At the LAK on r2SCAN geometries level, an O atom (bonded to 4 Ga; 3.75 Å from the defect) at interstitial H (charge -1; as a hydroxyl; nearest metals Ga at 2.4 Å, Ga at 2.4 Å, Ga at 2.5 Å, Ga at 2.8 Å and Ga at 3.2 Å) in amorphous-phase Ga2O3 (remark: such values missed their lab check; a learned potential made the glass; metals trap two of the electrons, and in HSE06 such forms are almost never as stable as charge +1; includes a lasting rearrangement of the glass; the sign means little, as η is near 1) shows a ¹⁷O quadrupole coupling C_Q (eQV_zz/h) of 2.83 MHz.
According to r²SCAN, an O atom (bonded to 1 Ga and 2 Zn; 3.48 Å from the defect) at an O vacancy (charge +2; the missing O was bonded to 1 Ga and 3 Zn; nearest metals Zn at 2.1 Å, Ga at 2.3 Å, Zn at 2.5 Å, Zn at 2.6 Å and Zn at 3.1 Å) in amorphous InGaZnO_x (In/Ga/Zn molar ratio 1/3/6) (remark: such values missed their lab check; a learned potential made the glass; includes a lasting rearrangement of the glass) has a ¹⁷O quadrupole coupling C_Q (eQV_zz/h) of 5.41 MHz and an asymmetry parameter η of the electric field gradient tensor of 0.63.
According to r2SCAN with semicore states, an O atom (bonded to 3 In and 1 Ga at 1.87 to 2.34 Å) in amorphous In-Ga-Zn oxide (In:Ga:Zn = 2:1:1) (defect-free, quenched sample 6) (remark: such values missed their lab check; a learned potential made the glass) has a ¹⁷O quadrupole coupling C_Q (eQV_zz/h) of -3.58 MHz.
According to LAK on r2SCAN geometries, an O atom (bonded to 1 In and 2 Zn; to 3 In and 2 Zn without the defect; 2.75 Å from the defect) at an O vacancy holding two H (charge +2; as one H on metal and a hydroxyl; the missing O was bonded to 1 In and 3 Zn; nearest metals Zn at 2.0 Å, Zn at 2.3 Å, Zn at 2.4 Å, In at 2.4 Å and Zn at 3.2 Å) in non-crystalline In-Zn oxide of metal composition In:Zn = 1:3 (remark: such values missed their lab check; a learned potential made the glass) has a ¹⁷O quadrupole coupling C_Q (eQV_zz/h) of 2.16 MHz.
At the LAK on r2SCAN geometries level, an O atom (bonded to 3 Ga; 3.56 Å from the defect) at an O vacancy (charge +2; the missing O was bonded to 4 Ga; nearest metals Ga at 1.9 Å, Ga at 2.1 Å, Ga at 2.2 Å, Ga at 2.4 Å and Ga at 3.6 Å) in amorphous Ga-Zn oxide (Ga:Zn = 5:1) (remark: such values missed their lab check; a learned potential made the glass) shows a ¹⁷O quadrupole coupling C_Q (eQV_zz/h) of 5.07 MHz.
At the LAK on r2SCAN geometries level, an O atom (bonded to 2 Ga and 1 Zn; to 2 Ga and 2 Zn without the defect; 3.66 Å from the defect) at interstitial H (charge +1; as a hydroxyl; nearest metals Ga at 2.5 Å, Zn at 2.5 Å, Zn at 2.9 Å, In at 3.1 Å and In at 3.4 Å) in InGaZnO4 (amorphous, low density, 5.24 g/cm³) (remark: such values missed their lab check; a learned potential made the glass) shows a ¹⁷O quadrupole coupling C_Q (eQV_zz/h) of 4.64 MHz.
At the HSE06 on r2SCAN geometries level, an O atom (bonded to 4 In; 3.25 Å from the defect) at an O vacancy (charge +2; the missing O was bonded to 4 In; nearest metals In at 2.0 Å, In at 2.1 Å, In at 2.3 Å, In at 2.6 Å and In at 3.4 Å) in non-crystalline In-Zn oxide of metal composition In:Zn = 2:1 (remark: such values missed their lab check; a learned potential made the glass) shows a ¹⁷O quadrupole coupling C_Q (eQV_zz/h) of -2.11 MHz.
According to r²SCAN, an O atom (bonded to 1 In, 1 Ga and 1 Zn; 3.54 Å from the defect) at interstitial H (charge +1; as a hydroxyl; nearest metals Zn at 2.5 Å, Zn at 2.5 Å, Zn at 2.5 Å, Ga at 3.2 Å and Ga at 3.2 Å) in amorphous InGaZnO_x (In/Ga/Zn molar ratio 1/2/1) (remark: such values missed their lab check; a learned potential made the glass) has a ¹⁷O quadrupole coupling C_Q (eQV_zz/h) of 5.07 MHz and an asymmetry parameter η of the electric field gradient tensor of 0.28.
At the HSE06 on r2SCAN geometries level, an O atom (bonded to 3 In and 1 Ga; 3.52 Å from the defect) at an O vacancy (charge +2; the missing O was bonded to 3 In and 1 Zn; nearest metals Zn at 2.1 Å, In at 2.2 Å, In at 2.3 Å, In at 2.3 Å and Ga at 3.4 Å) in amorphous InGaZnO_x (In/Ga/Zn molar ratio 10/1/1) (remark: such values missed their lab check; a learned potential made the glass) shows a ¹⁷O quadrupole coupling C_Q (eQV_zz/h) of -2.68 MHz.
At the HSE06 on r2SCAN geometries level, an O atom (bonded to 1 In, 1 Ga and 1 Zn; 3.91 Å from the defect) at an O vacancy holding two H (charge 0; as two H on metals; the missing O was bonded to 1 In, 1 Ga and 2 Zn; nearest metals Zn at 1.7 Å, Ga at 1.9 Å, Zn at 2.3 Å, In at 2.4 Å and Zn at 3.5 Å) in amorphous InGaZnO_x (In/Ga/Zn molar ratio 1/3/2) (remark: such values missed their lab check; a learned potential made the glass) shows a ¹⁷O quadrupole coupling C_Q (eQV_zz/h) of 5.45 MHz.
At the HSE06 on r2SCAN geometries level, an O atom (bonded to 3 In; 3.97 Å from the defect) at interstitial H (charge -1; as H on metal; nearest metals In at 1.8 Å, In at 2.0 Å, In at 3.1 Å, In at 3.4 Å and In at 3.4 Å) in amorphous In2O3 (remark: such values missed their lab check; a learned potential made the glass; usually not the lowest form at this charge; includes a lasting rearrangement of the glass) shows a ¹⁷O quadrupole coupling C_Q (eQV_zz/h) of 2.67 MHz.
At the HSE06 on r2SCAN geometries level, an O atom (bonded to 1 In and 2 Ga at 1.84 to 2.17 Å) (the higher in coupling of 2 such) in amorphous In-Ga oxide (In:Ga = 1:2) (defect-free, quenched sample 1) (remark: such values missed their lab check; a learned potential made the glass) shows a ¹⁷O quadrupole coupling C_Q (eQV_zz/h) of 4.55 MHz.
At the LAK on r2SCAN geometries level, an O atom (bonded to 1 In and 2 Ga; 3.78 Å from the defect) at interstitial H (charge +1; as a hydroxyl; nearest metals Ga at 2.4 Å, In at 2.6 Å, Ga at 2.9 Å, In at 3.0 Å and In at 3.2 Å) in non-crystalline In-Ga oxide of metal composition In:Ga = 1:1 (remark: such values missed their lab check; a learned potential made the glass) shows a ¹⁷O quadrupole coupling C_Q (eQV_zz/h) of 4.80 MHz.
At the LAK on r2SCAN geometries level, an O atom (bonded to 1 Ga and 3 Zn at 1.87 to 2.11 Å) in non-crystalline Ga-Zn oxide of metal composition Ga:Zn = 1:2 (defect-free, melt-quenched sample 2) (remark: such values missed their lab check; a learned potential made the glass) shows a ¹⁷O quadrupole coupling C_Q (eQV_zz/h) of -2.17 MHz.
According to r²SCAN, an O atom (bonded to 3 In and 1 Zn; 3.18 Å from the defect) at an O vacancy (charge 0; the missing O was bonded to 3 In and 1 Zn; nearest metals In at 1.7 Å, In at 1.8 Å, In at 2.7 Å, Zn at 2.7 Å and In at 3.6 Å) in amorphous InGaZnO_x (In/Ga/Zn molar ratio 5/1/3) (remark: such values missed their lab check; a learned potential made the glass) has a ¹⁷O quadrupole coupling C_Q (eQV_zz/h) of 3.26 MHz and an asymmetry parameter η of the electric field gradient tensor of 0.13.
At the HSE06 on r2SCAN geometries level, an O atom (bonded to 4 In; 3.78 Å from the defect) at an O vacancy (charge +2; the missing O was bonded to 2 In and 1 Ga; nearest metals In at 2.1 Å, Ga at 2.4 Å, In at 2.8 Å, In at 3.1 Å and In at 3.5 Å) in amorphous In-Ga oxide (In:Ga = 3:1) (remark: such values missed their lab check; a learned potential made the glass; includes a lasting rearrangement of the glass) shows a ¹⁷O quadrupole coupling C_Q (eQV_zz/h) of -3.22 MHz.
According to r²SCAN, an O atom (bonded to 3 Ga; 2.87 Å from the defect) at interstitial H (charge +1; as a hydroxyl; nearest metals Ga at 2.3 Å, Ga at 2.6 Å, Ga at 2.6 Å, Ga at 2.7 Å and Ga at 2.9 Å) in non-crystalline In-Ga oxide of metal composition In:Ga = 1:5 (remark: such values missed their lab check; a learned potential made the glass) has a ¹⁷O quadrupole coupling C_Q (eQV_zz/h) of 3.40 MHz and an asymmetry parameter η of the electric field gradient tensor of 0.78.
At the HSE06 on r2SCAN geometries level, an O atom (bonded to 1 In, 1 Ga and 2 Zn; 3.54 Å from the defect) at interstitial H (charge -1; as a hydroxyl; nearest metals Zn at 2.4 Å, Zn at 2.6 Å, Ga at 2.7 Å, In at 2.8 Å and In at 2.8 Å) in amorphous InGaZnO_x (In/Ga/Zn molar ratio 4/2/3) (remark: such values missed their lab check; a learned potential made the glass; metals trap two of the electrons, and in HSE06 such forms are almost never as stable as charge +1) shows a ¹⁷O quadrupole coupling C_Q (eQV_zz/h) of -2.76 MHz.
At the r²SCAN level, an O atom (bonded to 1 In, 1 Ga and 1 Zn; 3.29 Å from the defect) at an O vacancy (charge 0; the missing O was bonded to 2 Ga and 1 Zn; nearest metals Ga at 1.5 Å, Ga at 1.8 Å, Ga at 3.2 Å, Zn at 3.3 Å and Zn at 3.4 Å) in amorphous In-Ga-Zn oxide (In:Ga:Zn = 1:1:2) (remark: such values missed their lab check; a learned potential made the glass; includes a lasting rearrangement of the glass) shows a ¹⁷O quadrupole coupling C_Q (eQV_zz/h) of 4.99 MHz and an asymmetry parameter η of the electric field gradient tensor of 0.41.
According to LAK on r2SCAN geometries, an O atom (bonded to 1 In, 1 Ga and 2 Zn; 3.41 Å from the defect) at an O vacancy holding one H (charge +1; as H on metal; the missing O was bonded to 3 In and 1 Ga; nearest metals In at 2.0 Å, In at 2.2 Å, In at 2.3 Å, Ga at 2.8 Å and Zn at 3.2 Å) in amorphous InGaZnO_x (In/Ga/Zn molar ratio 3/1/2) (remark: such values missed their lab check; a learned potential made the glass) has a ¹⁷O quadrupole coupling C_Q (eQV_zz/h) of -3.43 MHz.
At the r²SCAN level, an O atom (bonded to 4 In; 3.12 Å from the defect) at an O vacancy (charge 0; the missing O was bonded to 4 In; nearest metals In at 2.0 Å, In at 2.1 Å, In at 2.3 Å, In at 2.4 Å and In at 3.5 Å) in non-crystalline In-Zn oxide of metal composition In:Zn = 5:1 (remark: such values missed their lab check; a learned potential made the glass; it may ionize in a larger cell; the sign means little, as η is near 1) shows a ¹⁷O quadrupole coupling C_Q (eQV_zz/h) of 1.01 MHz and an asymmetry parameter η of the electric field gradient tensor of 1.
According to r²SCAN, an O atom (bonded to 1 In and 2 Zn; 3.18 Å from the defect) at interstitial H (charge +1; as a hydroxyl; nearest metals Zn at 2.5 Å, In at 2.6 Å, In at 2.7 Å, In at 3.1 Å and Ga at 3.2 Å) in amorphous InGaZnO_x (In/Ga/Zn molar ratio 5/1/6) (remark: such values missed their lab check; a learned potential made the glass) has a ¹⁷O quadrupole coupling C_Q (eQV_zz/h) of 4.27 MHz and an asymmetry parameter η of the electric field gradient tensor of 0.26.
At the r²SCAN level, an O atom (bonded to 3 In and 1 Ga; 3.59 Å from the defect) at interstitial H (charge -1; as a hydroxyl; nearest metals Ga at 2.4 Å, Zn at 2.6 Å, In at 2.7 Å, Ga at 2.8 Å and In at 2.9 Å) in amorphous InGaZnO_x (In/Ga/Zn molar ratio 3/2/1) (remark: such values missed their lab check; a learned potential made the glass; it may ionize in a larger cell; metals trap two of the electrons, and in HSE06 such forms are almost never as stable as charge +1) shows a ¹⁷O quadrupole coupling C_Q (eQV_zz/h) of -2.31 MHz and an asymmetry parameter η of the electric field gradient tensor of 0.30.
According to HSE06 on r2SCAN geometries, an O atom (bonded to 3 In and 1 Zn; 3.12 Å from the defect) at an O vacancy holding one H (charge -1; as H on metal; the missing O was bonded to 1 In and 2 Zn; nearest metals Zn at 1.9 Å, Zn at 2.2 Å, In at 2.4 Å, In at 2.8 Å and Zn at 3.1 Å) in amorphous In-Ga-Zn oxide (In:Ga:Zn = 2:1:3) (remark: such values missed their lab check; a learned potential made the glass; it may ionize in a larger cell; metals trap two of the electrons, and in HSE06 such forms are almost never as stable as charge +1) has a ¹⁷O quadrupole coupling C_Q (eQV_zz/h) of 2.77 MHz.
According to HSE06 on r2SCAN geometries, an O atom (bonded to 2 In, 1 Ga and 1 Zn at 1.86 to 2.24 Å) in amorphous In-Ga-Zn oxide (In:Ga:Zn = 3:1:1) (defect-free, quenched sample 2) (remark: such values missed their lab check; a learned potential made the glass) has a ¹⁷O quadrupole coupling C_Q (eQV_zz/h) of -2.19 MHz.
According to HSE06 on r2SCAN geometries, an O atom (bonded to 3 In and 1 Zn at 2.04 to 2.25 Å) in non-crystalline In-Zn oxide of metal composition In:Zn = 1:2 (defect-free, melt-quenched sample 1) (remark: such values missed their lab check; a learned potential made the glass) has a ¹⁷O quadrupole coupling C_Q (eQV_zz/h) of -2.78 MHz.
At the LAK on r2SCAN geometries level, an O atom (bonded to 2 Ga and 1 Zn; 3.11 Å from the defect) at interstitial H (charge -1; as H on metal; nearest metals Ga at 1.6 Å, Zn at 2.4 Å, Ga at 3.0 Å, Ga at 3.2 Å and Zn at 3.3 Å) in non-crystalline Ga-Zn oxide of metal composition Ga:Zn = 1:1 (remark: such values missed their lab check; a learned potential made the glass; usually not the lowest form at this charge) shows a ¹⁷O quadrupole coupling C_Q (eQV_zz/h) of 5.36 MHz.
At the r²SCAN level, an O atom (bonded to 2 In and 1 Ga at 1.87 to 2.15 Å) in amorphous InGaZnO_x (In/Ga/Zn molar ratio 1/4/1) (defect-free, melt-quenched sample 1) (remark: such values missed their lab check; a learned potential made the glass) shows a ¹⁷O quadrupole coupling C_Q (eQV_zz/h) of 4.26 MHz and an asymmetry parameter η of the electric field gradient tensor of 0.32.
According to r²SCAN, an O atom (bonded to 1 Ga and 3 Zn at 1.86 to 2.14 Å) in amorphous Ga-Zn oxide (Ga:Zn = 1:5) (defect-free, quenched sample 2) (remark: such values missed their lab check; a learned potential made the glass; the sign means little, as η is near 1) has a ¹⁷O quadrupole coupling C_Q (eQV_zz/h) of 2.95 MHz and an asymmetry parameter η of the electric field gradient tensor of 0.97.